Simulation summary

According to r2SCAN, Ni substituting for Pd (site 1 of 4) in Pd9Al2Bi (space group P4/mmm) (1 in 36) has a lattice parameter a of 3.950 Å, a c-axis lattice parameter of 11.77 Å, a ⟨d⟩ from the doped site to its 12 NNs of 2.838 Å and a volume change per atom of -0.611 %.

At the r2SCAN level, monoclinic HgZn₂Se₃ (space group Cc, no. 9) shows an orientationally averaged effective hole mass (harmonic average) of 0.202 m_0.

According to MACE-MPA-0 (machine-learned potential), Al replacing Co (Al_{Co}) (6-fold site) in cubic Zr₄Co₇Ge₆ (space group Im3̄m, no. 229) (1 in 14) has a substitution energy of 1.39 eV.

At the r2SCAN level, the (100) monoclinic TaAu₅ surface (space group C2/m, no. 12) (17.9 Å film) shows a work function of 4.47 eV.

According to HSE06, Ga substituting for Rh in CaRhN (space group P42/mmc) (1 in 8) has a substitution energy of 0.67 eV.

According to HISS+SOC, the (100) surface of BaCdBiF (space group P4/nmm) (9.3 Å film) has an EA of 2.23 eV.

At the PBEsol level, Bi replacing Ge (Bi_{Ge}) (site 3 of 4) in trigonal SnGe₂Se₂Te (space group P3m1, no. 156) (6.25% Bi) shows a calculated widest DOS gap near the Fermi level E_F of 0.222 eV and a calculated E_LUMO − E_HOMO of 0.000 eV.

According to HSE06, the (010) monoclinic HfSnSe₂Te₂ surface (space group C2/m, no. 12) (7.7 Å film) (remark: doubtful: this k-mesh is coarse for a metal) has an ionisation energy of 5.54 eV.

According to HSE06, cubic trilithium tantalate (space group I4̄3m, no. 217) has an orientationally averaged effective hole mass (harmonic average) of 1.977 m_0.

According to HSE06, a neutral missing N atom (V_{N}) (site 3 of 3) in rhombohedral InGa₆N₇ (space group R3, no. 146) (28-atom cell) has a calculated widest DOS gap near the Fermi level E_F of 2.498 eV and a calculated E_LUMO − E_HOMO of 0.000 eV.

At the AM05 level, the (100) surface of Sc2Pd2Ga (space group Immm) (4.3 Å film) shows a DOS within ~0.2 eV of E_F of 0.832 states/eV per atom.

At the rev-vdW-DF2 level, orthorhombic Y₃AlInN₅ (space group Imm2, no. 44) (remark: doubtful: it includes the strain energy of another functional's geometry) shows a mixing energy relative to Y₃In₂N₅ and Y₃Al₂N₅ in the Immm structure of 2.568 meV atom⁻¹.

At the MACE-MPA-0+D3(BJ) (machine-learned potential) level, an isolated sheet of monoclinic ordered Zr₀.₆Ti₀.₄S₂ (space group C2/m, no. 12) (1 layer) (remark: doubtful) shows a cleaving energy of 0.42 J/m².

According to HISS, a (010) slab of CrIrNi (about 8 Å thick (on the ordered crystal's own axes)) has a calculated electronic band gap of 0.00 eV.

At the WC level, the (101) tetragonal Ti₃RhPt₂ surface (space group P4/mmm, no. 123) (10.9 Å film) shows a work function of 4.16 eV.

According to HSE06, Li replacing Zn (Li_{Zn}) in rhombohedral ZnGeH₆ (space group R3̄, no. 148) (1 in 4) has a DOS within ~0.4 eV of E_F of 0.090 states/eV per atom.